Calculated properties

At the r2SCAN meta-GGA level, hexagonal Bi2TcZr6 (space group P-62m) (remark: the magnetic order is undecided) shows a largest site-resolved magnetic moment of 0.13 Bohr magnetons, a spontaneous magnetization of 0.03 T, an absolute value of the spin polarization at EF of 30 % and an energy change from FM to the most stable non-FM ordering of 3 meV per magnetic atom. At the r²SCAN+rVV10, from the optical spectrum level, LuRh3B2 (space group P6/mmm) (wavelength: 633, thickness: 10) shows an intraband plasma frequency of 4.93 eV.